First-principles data

compound; space group; system; functional; remark; result; expt.
Pd2Au7CuSn6; Pm; Li substituting for Au (site 6 of 7), 1 in 14; r²SCAN+SOC; doubtful: it includes the strain energy of another functional's geometry; energy of substitution -1.14 eV; -
chalcopyrite GaCuTe₂; -; platinum substituting for copper, 1 in 8; r2SCAN meta-GGA; -; "calculated largest gap near EF 0.426 eV; calculated E_LUMO − E_HOMO 0.000 eV"; undoped GaCuTe2 (chalcopyrite, I-42d): band gap 1.23 eV
Ni₂GeO₄; #227; selenium substituting for nickel, 25% Se; PBEsol+DMFT; -; "largest long-lived d-shell local moment in the paramagnetic state 1.846 Bohr magnetons; instantaneous d-shell moment (maximum over sites) 1.889 Bohr magnetons"; -
(001) ordered PbS₀.₅Te₀.₅ surface; #12; 14.3 Å film; r2SCAN meta-GGA; -; electron affinity (EA) 3.45 eV; -
SiGe; C2; neutral Ge vacancy (site 3 of 3), 30-atom cell, Ge-rich; optB88-vdW; doubtful: it includes the strain energy of another functional's geometry; energy of formation 2.79 eV; -
(110) PtTmSb surface; #216; 4.6 Å film; DFT (PBEsol); -; "⟨dNN⟩ 2.673 Å; vertical distance between the film's topmost and bottommost nuclei 2.598 Å; min. internuclear distance 2.670 Å"; -
ReSi₅N₈; #1; far pair; AK13; -; "net spin magnetisation per cell 2 Bohr magnetons; highest spin moment of any atom 0.889 Bohr magnetons"; -
SrB₂PbO₆; #148; neutral vacant oxygen site, 40-atom cell, from the pure elements; HSE06 hybrid DFT; doubtful: it includes the strain energy of another functional's geometry; energy of formation 3.18 eV; -